Simulation summary

We ran LDA on GeMgO3 (P2_1/m, No. 11) (remark: doubtful: it includes the strain energy of another functional's geometry) and found that its E_form is -2.38 eV per atom. Experimentally, GeMgO3 (phase not stated) has a formation enthalpy of -1208.3 kJ/mol (298 K).